Computed values

| Crystal | Case | Theory | Remark | Ground-state QTAIM charge of Zr [e] | Q_Bader of Zr (final state, incl. core-hole charge) [e] |
|---|---|---|---|---|---|
| hydroxylated monoclinic ZrO₂(1̄11) surface (4.5 bridging OH/nm²) | surface Zr atom (bonded to 6 O, and to Cl of the adsorbate; 1.5 Å below the adsorbate-free surface's top heavy atom) beside intact adsorbed MoO2Cl2, 0.75 nm⁻² coverage | r2SCAN on r2SCAN+rVV10 geometries | a bond of the surface opens | 2.64 | 2.68 |